Calculated properties

We ran LDA on Pb2FeBiO6 [C2/m] (remark: not the ground state) and found that its net moment is 0.29 μB/atom.
We ran HSE06 on Al7Co2Fe2 [C2/m, monoclinic] and found that its net moment is 0.54 μB/atom.
When Fe4Co8InGa3 [Pm-3m] is calculated with OFR2, the net moment is 1.26 μB/atom.
When L21 Cu2GdIn is calculated with PBEsol+U, the net moment is 1.77 μB/atom.